DFT results

HSE06 on r2SCAN geometries run on sulfur-doped InAs (F-43m) with a dopant concentration of 5.6×10²⁰ atoms/cm³ (3.12% of the arsenic replaced), non-SOC calculation, ordered array of charge-neutral dopants, undoped r2SCAN+rVV10 cell parameters (remark: this method missed its lab check) finished: absorption-edge blueshift of the pristine host in the rigid-band approximation (RBA) at equivalent electron doping = 1.467 eV, optical effective mass of the undoped host in the rigid-band approximation at the same electron concentration = 0.230 mₑ, unscreened plasma energy Ep for an equal density of conduction electrons in the frozen band structure of the undoped crystal = 1.83 eV
r²SCAN run on ZnO:Ga (P63mc, [Ga] = 1.2×10²¹ cm⁻³, 2.78% of Zn sites), periodic dopants in the neutral charge state, lattice vectors of the r2SCAN-relaxed undoped host, spin-orbit effects omitted (remark: the same calculation in HSE06 missed its lab check) finished: absorption-edge blueshift of the pristine host in the rigid-band approximation (RBA) at equivalent electron doping = 1.353 eV, optical effective mass of the undoped host in the rigid-band approximation at the same electron concentration = 0.470 mₑ, unscreened plasma energy Ep for an equal density of conduction electrons in the frozen band structure of the undoped crystal = 1.86 eV
r²SCAN run on InP (F-43m) with S on 1.56% of the P sites (3.1×10²⁰ cm⁻³), periodic array of neutral dopants, at the undoped r2SCAN+rVV10 lattice, no spin-orbit coupling (remark: the same calculation in HSE06 missed its lab check) finished: absorption-edge blueshift of the pristine host in the rigid-band approximation (RBA) at equivalent electron doping = 0.893 eV, optical effective mass of the undoped host in the rigid-band approximation at the same electron concentration = 0.258 mₑ, unscreened plasma energy Ep for an equal density of conduction electrons in the frozen band structure of the undoped crystal = 1.28 eV
r²SCAN run on GaAs (F-43m) with Si on 1.56% of the Ga sites (3.4×10²⁰ cm⁻³), periodic array of neutral dopants, at the undoped r2SCAN lattice, no spin-orbit coupling (remark: the same calculation in HSE06 missed its lab check; the sampled k-points may miss some valleys) finished: optical band gap widening (undoped host, same electron concentration, jellium background) = 0.663 eV, optical effective mass of the undoped host with the same number of electrons added in a jellium background = 0.176 mₑ, unscreened plasma frequency of the undoped host with the same number of electrons in a jellium background = 1.64 eV
r²SCAN run on ZnO (P63mc) with F on 2.08% of the O sites (8.8×10²⁰ cm⁻³), periodic array of neutral dopants, at the undoped r2SCAN lattice, no spin-orbit coupling (remark: the same calculation in HSE06 missed its lab check) finished: absorption-edge blueshift of the pristine host in the rigid-band approximation (RBA) at equivalent electron doping = 1.176 eV, optical effective mass of the undoped host in the rigid-band approximation at the same electron concentration = 0.437 mₑ, unscreened plasma energy Ep for an equal density of conduction electrons in the frozen band structure of the undoped crystal = 1.67 eV
LAK on r2SCAN geometries run on ZnO (P63mc) with Ga on 2.08% of the Zn sites (8.8×10²⁰ cm⁻³), periodic array of neutral dopants, at the undoped r2SCAN lattice, no spin-orbit coupling (remark: the same calculation in HSE06 missed its lab check) finished: absorption-edge blueshift of the pristine host in the rigid-band approximation (RBA) at equivalent electron doping = 1.140 eV, optical effective mass of the undoped host in the rigid-band approximation at the same electron concentration = 0.438 mₑ, unscreened plasma energy Ep for an equal density of conduction electrons in the frozen band structure of the undoped crystal = 1.67 eV
r²SCAN run on InP (F-43m) with C on 6.25% of the P sites (1.2×10²¹ cm⁻³), periodic array of neutral dopants, at the undoped r2SCAN+rVV10 lattice, no spin-orbit coupling (remark: the same calculation in HSE06 missed its lab check) finished: optical band gap widening = 0.310 eV, optical effective mass of the valence-band holes = 0.559 mₑ, plasma energy Ep without background dielectric screening = 1.74 eV
LAK on r2SCAN geometries run on tellurium-doped InAs (F-43m) with a dopant concentration of 6.6×10²⁰ atoms/cm³ (3.7% of the arsenic replaced), non-SOC calculation, ordered array of charge-neutral dopants, undoped r2SCAN+rVV10 cell parameters (remark: the same calculation in HSE06 missed its lab check; the sampled k-points may miss some valleys) finished: optical band gap widening (undoped host, same electron concentration, jellium background) = 1.323 eV, optical effective mass of the undoped host with the same number of electrons added in a jellium background = 0.253 mₑ, unscreened plasma frequency of the undoped host with the same number of electrons in a jellium background = 1.90 eV